First-principles data

| crystal | symmetry | case | theory | remark | vacuum work function [eV] |
|---|---|---|---|---|---|
| NbSSe | R3m, rhombohedral | two-dimensional (2D) nanosheet, 4-layer stack | optB88-vdW | doubtful | 5.90 |